Calculated properties

Formula & System & Functional & Remark & Isotropic ⁴³Ca hyperfine coupling a [MHz] & Axial ⁴³Ca hyperfine coupling b (A∥ = a + 2b) [MHz] \\
\hline
corundum (Al$_{2}$O$_{3}$) & Ge–Ca complex ($\mathrm{Ge_{Al}}$–$\mathrm{Ca_{Al}}$), charge +1, spin 1/2, about C1 symmetry, nucleus: Ca with 6 O at 2.06 to 2.37 Å, part of the defect, 4.08 Å from the atom with the most spin & r²SCAN on HSE06 geometries & the isotropic part lacks core polarization & -10.2 & -3.75 \\